Crystal, Symmetry, System, Functional, Remark, γ_surf [J m-2]
(12-2)-oriented CaBe5P4 surface, #14, -, DFT-r2SCAN, -, 0.51
BeSiO3, R-3, (0001) surface, DFT-r2SCAN, -, 0.20
MnFeF5, Pnma, (100) surface, r2SCAN+U, -, 0.44
Ba2Fe2O5, Ama2, (111) surface, DFT-r2SCAN, -, 0.79
InSe, C2/m, (20-1) surface, r2SCAN+rVV10, -, 0.14
BaAgCuTiSe4, I-4, (110) surface, DFT-r2SCAN, -, 0.36
Ti2MoFe6, R-3m, (11-29) surface, DFT-r2SCAN, -, 2.58
(001)-oriented K3LiSiO4 surface, #14, -, DFT-r2SCAN, -, 0.46
(10-17)-oriented AgInS2 surface, #160, -, DFT-r2SCAN, -, 0.37
(112)-oriented CoZn2Sn surface, #136, non-spin-polarized, DFT-PBEsol, -, 1.19
(021)-oriented Lu2Ta3ReRu8OsSn5 surface, #1, -, DFT-r2SCAN, -, 2.26
CdTiN2, I41/amd, (101) surface, DFT-r2SCAN, perhaps lowered by a distortion, 0.45
(11-20)-oriented ordered KGe0.5Si0.5B3 surface, #160, -, DFT-r2SCAN, -, 1.83
(0001)-oriented layered Cs3Sb2I9 surface, -, -, DFT-r2SCAN, -, 0.05
(112)-oriented Co5SiB2 surface, #140, -, DFT-r2SCAN, -, 2.36
In2Cr2O7, Cc, (11-1) surface, DFT-r2SCAN, may be polar, 1.08
Mg2Mn2C3, C2/m, (001) surface, DFT-r2SCAN, -, 1.57
(0001)-oriented Zn11Sn3Ge4Sb2Te10 surface, #156, -, r2SCAN+rVV10, -, 0.50
Ag2BeSiO4, I-4, (123) surface, DFT-r2SCAN, -, 0.89
(110)-oriented RhVTe2 surface, #11, -, r2SCAN+rVV10, perhaps lowered by a distortion, 0.78
(001)-oriented Li4MoO5 surface, #2, -, DFT-r2SCAN, may be polar, 0.95
V2P, P-62m, (20-21) surface, DFT-r2SCAN, -, 2.11
(301)-oriented Ca4MgNiSi2 surface, #140, non-spin-polarized, DFT-r2SCAN, -, 0.91
(210)-oriented orthorhombic CaCl2 surface, #58, -, DFT-r2SCAN, -, 0.30
(110)-oriented LuScVFe3 surface, #36, -, DFT-r2SCAN, -, 1.71
(301)-oriented Mo3N20 surface, #141, -, DFT-r2SCAN, -, 0.23
(231)-oriented CeMnFeB6 surface, #55, -, DFT-r2SCAN, -, 2.02
ScIn3N4, P63mc, (10-12) surface, DFT-r2SCAN, may be polar, 1.77
(311)-oriented CsAu surface, #225, -, DFT-r2SCAN, -, 0.20
Ta2Mn3Al, R-3m, (20-25) surface, DFT-r2SCAN, -, 2.58
MnS, Ibam, (121) surface, DFT-r2SCAN, perhaps lowered by a distortion, 0.51
(130)-oriented ScAlO3 surface, #63, -, DFT-r2SCAN, -, 1.38